First-principles data

(1 1 0)-oriented B2 MgAu surface (Pm-3m, #221), 4.6 Å thick film by DFT-LDA → work function 3.84 eV